Simulation summary

We ran r²SCAN+U on monoclinic CoV₂O₆ (P2₁/c, no. 14) and found that its ΔE to next VB (same spin) is 0.00 eV.

When monoclinic SrSnVO₅ (C2/c, no. 15) is calculated with r²SCAN+U, the ΔE to next VB (same spin) is 2.21 eV.